DFT results

[DFT-PBEsol] ScCo4Al8 (space group Immm, orthorhombic), substitutional Hg on the Al site (next to 5 Al, 4 Co and 1 Sc), 1/16 substitution (remark: doubtful: it relaxed to a cell whose proportions differ from the given one's by over 8%): substitutional energy = 1.1 eV
[DFT-PBEsol] HfNb3CN2 (space group Imm2, orthorhombic): lowest q = 0 optical phonon frequency ν_opt (minus sign if imaginary) = 141.6 cm^-1
[DFT-HSE06] D022 NbPd3, substitutional Mg on the Pd site (site 2 of 2), 1/27 substitution: substitutional energy = 0.7 eV
[DFT-PBEsol] CoPd (space group P3m1, trigonal), substitutional Li on the Pd site (site 3 of 6), 5.56% Li doping: D(E) averaged from about 0.4 eV below to about 0.4 eV above EF = 1.009 states/eV per atom, spin polarization near EF = -51.77 %, total magnetic moment per cell = 36.5 μ_B, maximum atom-resolved spin moment = 1.860 μ_B
[HISS] ZrZn3 (space group P6_3/mmc, hexagonal), (0001)-oriented surface, 4.3 Å thick film: calculated E_gap = 0.0 eV
[DFT-PBEsol] La3Pt2Cu4, slab model of the (001) surface, approximately 8 Å in thickness, {10-11}-oriented with respect to the parent hexagonal axes: calculated E_gap = 0.0 eV
[MACE-MPA-0 (machine-learned potential)] Au2Cu3AgIn8 (space group P1): heat of formation = -0.1 eV/atom
[DFT-r2SCAN] HgPb2Br4 (space group C2/m, monoclinic), neutral missing Pb atom, pure-element reservoirs, 35-atom supercell: formation energy = 1.8 eV
[DFT-HSE06] Pt2Pd13 (space group P-1, triclinic), neutral missing Pd atom (site 1 of 7), 30-atom simulation cell, Pd-rich chemical potentials (remark: doubtful: it includes the strain energy of another functional's geometry): formation energy = 1.2 eV
[DFT-r2SCAN] RbK2Nb3O9 (space group P3m1, trigonal): heat of formation = -2.8 eV/atom
[DFT-HSE06] Pd9CuIn2 (space group P4/mmm, tetragonal), neutral missing Pd atom (site 4 of 4), pure-element reservoirs, 24-atom supercell (remark: doubtful: it includes the strain energy of another functional's geometry): formation energy = 1.1 eV
[HSE12] Au8Sn (space group I4/mmm, tetragonal) (remark: doubtful): D(E) averaged from about 0.2 eV below to about 0.2 eV above EF = 0.219 states/eV per atom
[HSE12] scandium bromide (ScBr3) (space group R-3, rhombohedral), atomically thin sheet, 4 layers thick: calculated smallest direct gap = 4.836 eV [expt.: bulk ScBr3 (R-3): optical gap 3.5 eV (p to d band edge, approximate, optical absorption)]
[rVV10] TaS4 (space group C2/c, monoclinic): D(E) averaged from about 0.4 eV below to about 0.4 eV above EF = 0.118 states/eV per atom
[DFT-PBEsol] In7GaP7As (space group Pm, monoclinic), neutral missing In atom (site 6 of 7), pure-element reservoirs, 32-atom supercell: formation energy = 4.1 eV
[DFT-HSE06] Fe3Si4 (space group C2/m, monoclinic): magnetic moment per atom = 0.9 Bohr magnetons per atom
[DFT-PBEsol] Hf2CoNi6, slab model of the (001) surface, approximately 12 Å thick, indexed in the ordered unit cell, with Pt on the outermost Ni sites: D(E) averaged from about 0.2 eV below to about 0.2 eV above EF = 1.000 states/eV per atom, spin polarization near EF = -20.51 %, maximum atom-resolved spin moment = 0.859 μ_B
[GAM] Ag2Au2AsF (space group Fdd2), (010) surface, 7.1 Å film: ionisation energy = 5.5 eV
[DFT-HSE06] Li3PS4 (space group Pmn21), neutral Li vacancy (site 2 of 2), 32-atom cell: calculated largest energy gap near the Fermi level = 3.504 eV, calculated E_LUMO − E_HOMO = 0.203 eV, total magnetic moment per cell = 1 μ_B, maximum atom-resolved spin moment = 0.219 μ_B
[r²SCAN+SOC] HfNb2Sb (space group Cmcm, orthorhombic), (001)-oriented surface, 5.3 Å thick film: work function = 3.8 eV
[DFT (LDA)] Ta3WMn2 (space group P4/mmm, tetragonal), (101)-oriented surface, 11.7 Å thick film: work function = 3.8 eV
[SOGGA] YMnPdSi2, slab model of the (100) surface, about 8 Å thick, with rhenium in place of the outermost manganese: D(E) averaged from about 0.2 eV below to about 0.2 eV above EF = 0.704 states/eV per atom, spin polarization near EF = -38.35 %, maximum atom-resolved spin moment = 1.165 μ_B
[DFT-r2SCAN] BaFe2Se4 (space group I4/m, tetragonal), (100)-oriented surface, 11.5 Å thick film: work function = 5.3 eV
[MACE-MPA-0 (machine-learned potential)] Cr4SnS8 (space group F-43m, cubic) (remark: without LO-TO splitting): top zone-centre optical mode = 331 cm^-1
[EV93] CsKPb2Br6 (space group Amm2) (remark: doubtful): mean high-frequency relative permittivity = 3.697, static refractive index n(0) averaged over directions = 1.923
[MGGAC] Ga2TeS (space group C2/m, monoclinic), atomically thin sheet, 2 layers thick: ionisation energy = 5.9 eV
[DFT-PBEsol] BeTl2SiTe4 (space group I-42m, tetragonal), (100)-oriented surface, 8.3 Å thick film: CBM depth below vacuum = 4.8 eV
[PET-OMat-S (machine-learned potential)] NiPtBi2 (space group P-3m1): elastic stiffness coefficient c44 = 34.62 GPa, isotropic Poisson ratio (VRH) = 0.349, longitudinal wave speed cL in a polycrystal = 3.228 km/s, vt (polycrystal) = 1.554 km/s, θD from the mean sound velocity = 186.6 K
[DFT-r2SCAN] In3P2As (space group Pm, monoclinic), neutral antisite In on the As sublattice (site 2 of 2), periodic cell with 24 atoms: average outward displacement of the defect's nearest neighbors = 0.117 Å, greatest distance moved by any host atom = 0.150 Å
[DFT-HSE06] rubidium nickel tribromide (RbNiBr3) (space group P6_3/mmc, hexagonal), (11-20)-oriented surface, 7.2 Å thick film (remark: not the ground state): ionisation energy = 6.8 eV
[DFT-r2SCAN] YCu2Al3 (space group P6/mmm, hexagonal), substitutional Hf on the Y site, 1/6 substitution: substitutional energy = 1.5 eV
[SevenNet-l3i5 (machine-learned potential)] Sr2YScAu4Zn4 (space group C2/m, monoclinic): bulk elastic modulus = 53 GPa